At the PET-OMAD-S (machine-learned potential) level, rock-salt LiCl (Fm-3m) shows a ΔE$_f$ of -1.9 eV per atom. As measured, it has a formation enthalpy of -408.4 kJ/mol (cubic, 298 K).
According to GGA-PBEsol, tetragonal Sr$_2$TiIrO$_6$ (strontium titanium iridium oxide) (No. 123) has a ΔE$_f$ of -2.5 eV per atom.
According to GGA-PBE, monoclinic LaYCo$_4$Au$_4$As$_4$ (No. 6) (remark: doubtful: it includes the strain energy of another functional's geometry) has a ΔE$_f$ of -0.3 eV per atom.
According to r2SCAN+D3(BJ), trigonal ordered InSe$_{0.75}$S$_{0.25}$ (No. 156) has a ΔE$_f$ of -0.7 eV per atom.
At the GGA-PBE level, tetragonal Cr$_4$NiP (chromium nickel phosphide) (No. 124) shows a ΔE$_f$ of -0.1 eV per atom.
At the r2SCAN meta-GGA level, orthorhombic ordered MgS$_{0.2}$Se$_{0.6}$Te$_{0.2}$ (No. 44) shows a ΔE$_f$ of -1.4 eV per atom.
According to r2SCAN meta-GGA, trigonal RhCo$_6$Ni$_5$ intermetallic (No. 156) (remark: doubtful: it includes the strain energy of another functional's geometry) has a ΔE$_f$ of 0.0 eV per atom.
According to PET-OMat-S (machine-learned potential), monoclinic ordered NiSi$_{0.25}$Ge$_{0.75}$ (No. 6) has a ΔE$_f$ of -0.3 eV per atom.
According to GGA-PBEsol, monoclinic CuIn$_5$Te$_8$ (copper indium telluride) (No. 5) has a ΔE$_f$ of -0.3 eV per atom.
At the DFT-LDA level, monoclinic HfPt$_3$S$_8$ (hafnium platinum sulfide) (No. 12) (remark: doubtful: it includes the strain energy of another functional's geometry) shows a ΔE$_f$ of -0.7 eV per atom.
At the MACE-MPA-0 (machine-learned potential) level, hexagonal CaCdAsCl (No. 187) shows a ΔE$_f$ of -1.1 eV per atom.
According to GGA-PBEsol, rhombohedral VFeO$_3$ (vanadium iron oxide) (No. 155) has a ΔE$_f$ of -1.8 eV per atom.
At the rSCAN level, monoclinic ZrTi$_6$PtSi$_8$ (zirconium titanium platinum silicide) (No. 6) (remark: doubtful: it includes the strain energy of another functional's geometry) shows a ΔE$_f$ of -0.7 eV per atom.
At the GGA-PBE level, MgZnGe2O6 (Cm) (remark: doubtful: it includes the strain energy of another functional's geometry) shows a ΔE$_f$ of -1.8 eV per atom.
According to GGA-PBEsol, TiNbCo4Al2 (Pmm2) has a ΔE$_f$ of -0.3 eV per atom.
According to r2SCAN meta-GGA, monoclinic IrPd$_3$Si$_4$ (iridium palladium silicide) (No. 6) (remark: doubtful: it includes the strain energy of another functional's geometry) has a ΔE$_f$ of -0.6 eV per atom.
At the SevenNet-l3i5 (machine-learned potential) level, ScInGa2O6 (R3) shows a ΔE$_f$ of -2.2 eV per atom.
According to vdW-DF, cubic MgTaO$_3$ (magnesium tantalum oxide) (No. 221) has a ΔE$_f$ of -2.6 eV per atom.
According to PET-OMat-S+D3(BJ) (machine-learned potential), SnS2 (Fd-3m) has a ΔE$_f$ of -0.5 eV per atom. Experimentally, SnS2 (P-3m1) has a formation enthalpy of -154 kJ/mol, or -0.532 eV/atom (298 K).
At the PET-OMat-S+D3(BJ) (machine-learned potential) level, rhombohedral Cd$_2$AsCl (No. 160) shows a ΔE$_f$ of -0.4 eV per atom.
According to GGA-PBEsol, tetragonal RbCuO (rubidium copper oxide) (No. 139) (I4/m starting geometry) has a ΔE$_f$ of -0.9 eV per atom.
According to GGA-PBEsol, InGaSc2N4 (P3m1) (P3m1 order with 10% unlike pairs) has a ΔE$_f$ of -1.0 eV per atom.
At the GGA-PBEsol level, orthorhombic ZrGeSi (No. 22) shows a ΔE$_f$ of -0.6 eV per atom.
At the GGA-PBE level, tetragonal ordered InAs$_{0.5}$Sb$_{0.5}$ (No. 115) shows a ΔE$_f$ of -0.2 eV per atom.
According to r2SCAN meta-GGA, Pb6GaBi (R-3m) (remark: doubtful: it includes the strain energy of another functional's geometry) has a ΔE$_f$ of 0.1 eV per atom.
At the PBE+U level, CdNiV2O6 (P1) shows a ΔE$_f$ of -2.0 eV per atom.
At the GGA-PBEsol level, In2BN2As (Imm2) shows a ΔE$_f$ of -0.1 eV per atom.
According to GGA-PBEsol, triclinic ZnGe$_2$O$_5$ (No. 2) has a ΔE$_f$ of -1.7 eV per atom.
At the DFT-LDA level, hexagonal LiNa$_2$CuTe$_2$ (lithium sodium copper telluride) (No. 187) (remark: doubtful: it includes the strain energy of another functional's geometry) shows a ΔE$_f$ of -0.7 eV per atom.
According to PET-MAD-S 1.6 (machine-learned potential), orthorhombic Pb$_2$SnTiS$_6$ (lead tin titanium sulfide) (No. 25) (remark: doubtful: it includes the strain energy of another functional's geometry) has a ΔE$_f$ of -0.8 eV per atom.
At the RPBE level, orthorhombic OsB2 (Pmmn) shows a ΔE$_f$ of -0.2 eV per atom.
According to rVV10, tetragonal ordered Sn$_{0.5}$Ge$_{0.5}$Te (No. 99) has a ΔE$_f$ of 0.0 eV per atom.